r²SCAN run on layered hexagonal (held flat) Al0.75Sc0.25N with O on 6.25% of the anion sites and compensating vacancies on 2.08% of the cation sites, clamped to the wurtzite phase's (0001) plane at +3% biaxial strain, one quasi-random Al35Sc12N45O3 cell (remark: not checked against measurements) finished: energy relative to the wurtzite film = 118.8 meV per formula unit
HSE06 on r2SCAN+rVV10 geometries run on AlN in the flat-layer P6_3/mmc-type hexagonal structure (planarity imposed), with Mg on 16.7% and Zr on 16.7% of cation sites, clamped to the wurtzite phase's (0001) plane at 0% biaxial strain, one quasi-random Al32Mg8Zr8N48 cell (remark: not checked against measurements) finished: energy relative to the wurtzite film = 249.1 meV per formula unit
r2SCAN+rVV10 run on GaN in the flat-layer P6_3/mmc-type hexagonal structure (planarity imposed), with Zn on 8.33% and Si on 8.33% of cation sites, clamped to the wurtzite phase's (0001) plane at 0% biaxial strain, one quasi-random Ga40Zn4Si4N48 cell (remark: not checked against measurements) finished: energy relative to the wurtzite film = 553.4 meV per formula unit